DFT results

We ran r²SCAN on the (100) surface of ZnSc15N16 (Im-3m) and found that its surface energy is 1.30 J/m2. When the (121) surface plane of orthorhombic Ag2SiS3 (Imm2) is calculated with r2SCAN+rVV10, the surface energy is 0.46 J/m2. When the (011) surface of La2Ac4O6Te3 (Fmmm) is calculated with r2SCAN+rVV10, the surface energy is 0.97 J/m2. We ran r²SCAN on the (111) surface plane of tetragonal MgIrIn (P4_2/mmc) and found that its surface energy is 1.40 J/m2. We ran r²SCAN on the (11-20) surface plane of rhombohedral Ge3W2O12 (R-3c) (remark: perhaps lowered by a distortion) and found that its surface energy is 0.63 J/m2. We ran r²SCAN on the (02-21) surface plane of rhombohedral BaSr3In6Ga2Ge15 (R3) (remark: perhaps lowered by a distortion) and found that its surface energy is 0.69 J/m2. We ran r2SCAN+rVV10 on the (10-10) surface of YAlH6 (R-3m) and found that its surface energy is 0.63 J/m2. We ran r²SCAN on the (01-13) surface plane of trigonal HfTi2N3 (P-3m1) and found that its surface energy is 1.88 J/m2. When the (210) surface plane of triclinic PaTa2B3O12 (P-1) is calculated with r²SCAN, the surface energy is 0.70 J/m2. We ran r²SCAN on the (100) surface plane of monoclinic Sc2ZrS5 (C2/m) and found that its surface energy is 0.24 J/m2. We ran r²SCAN on the (110) surface plane of tetragonal Pb2ZrTiO6 (lead zirconate titanate 50/50) (P4mm) and found that its surface energy is 0.94 J/m2. We ran r²SCAN on the (100) surface plane of monoclinic BaSnP2S6 (P2_1) and found that its surface energy is 0.22 J/m2. When the (110) surface plane of cubic Li2NiSn (F-43m) (no spin) is calculated with r²SCAN, the surface energy is 0.94 J/m2. We ran r²SCAN on the (02-21) surface of Ta2NiBe3 (R-3m) and found that its surface energy is 2.69 J/m2. We ran r²SCAN on the (01-13) surface plane of trigonal Li5Cu2Si2 (P-3m1) (remark: perhaps lowered by a distortion) and found that its surface energy is 0.60 J/m2. When the (130) surface plane of orthorhombic CsNaPdP2 (Cmcm) is calculated with r2SCAN+rVV10, the surface energy is 0.41 J/m2. We ran r²SCAN on the (111) surface plane of tetragonal Al2CO (aluminium monoxycarbide) (I-42d) (remark: may be polar) and found that its surface energy is 2.34 J/m2. We ran r²SCAN on the (110) surface plane of cubic ZnPt3O4 (P-43n) and found that its surface energy is 1.03 J/m2. When the (11-23) surface plane of hexagonal NbZn2 (P6_3/mmc) is calculated with r²SCAN, the surface energy is 2.18 J/m2. We ran r²SCAN on the (013) surface plane of orthorhombic Ca2Pd2Zn (Immm) and found that its surface energy is 0.93 J/m2. We ran r2SCAN+rVV10 on the (100) surface plane of monoclinic ScAsTe3 (C2/m) and found that its surface energy is 0.21 J/m2. We ran GGA-PBEsol on the (21-31) surface plane of hexagonal LaPd2Cd3 (P6/mmm) and found that its surface energy is 1.01 J/m2. When the (10-13) surface of YZnSi (P63/mmc) is calculated with r²SCAN, the surface energy is 1.41 J/m2. When the (100) surface plane of cubic NaSr3Ta4O12 (Im-3) is calculated with r²SCAN, the surface energy is 1.26 J/m2. We ran r²SCAN on the (101) surface plane of tetragonal KAg2SbS4 (I-42m) (remark: perhaps lowered by a distortion) and found that its surface energy is 0.22 J/m2. We ran GGA-PBEsol on the (001) surface plane of orthorhombic Ni3ZnAlGe5 (Immm) (no spin) and found that its surface energy is 1.07 J/m2. When the (001) surface plane of orthorhombic Mn2Fe2PS3 (Amm2) is calculated with r²SCAN, the surface energy is 0.70 J/m2. We ran r²SCAN on the (100) surface plane of tetragonal BaLa2S4 (I-42d) and found that its surface energy is 0.65 J/m2. We ran r²SCAN on the (001) surface plane of monoclinic Sr2Sb2O5 (P2_1/m) and found that its surface energy is 0.16 J/m2. When the (112) surface plane of tetragonal BeTa2SiO8 (I-4m2) is calculated with r²SCAN, the surface energy is 1.43 J/m2. When the (02-21) surface plane of rhombohedral Nb3Mo4 (R-3m) is calculated with r²SCAN, the surface energy is 3.16 J/m2. When the (001) surface plane of tetragonal TlBa2PbTi2Nb2O12 (P-4m2) is calculated with r²SCAN, the surface energy is 0.87 J/m2.